{"compound": "GaAl₂BP₄", "space_group": "R3m", "system": "+2.4% biaxial strain in the (0001) plane, other dimensions held", "method": "M05-2X", "theoretical smallest direct gap [eV]": 3.776}